First-principles data

- TiO2-terminated tetragonal SrTiO3(001), initially bare, with 7.4 O per nm² each replaced by 2 Cl, reaction O(surface) + Cl2(g) → 2 Cl(surface) + 1/2 O2(g), simulation cell with a 1.21 nm² cross-section parallel to the surface: RPBE//r2SCAN+rVV10 (remark: not checked against measurements; a rebuilt layer, which a real surface needn't reach) avg. reaction energy, zero to current coverage -0.47 eV
- rearranged form of fluorinated α-Al2O3(1-102), with terminal F and bridging F, after replacing 1.6 O per nm² by 2 F each, removal of one surface atom as AlF3(g), 1.22 nm² cell: RPBE//r2SCAN+rVV10 (remark: not checked against measurements; a rebuilt layer, which a real surface needn't reach; an upper bound) ΔE_rem (minimum over sites found, any ligands supplied by the surface) 2.11 eV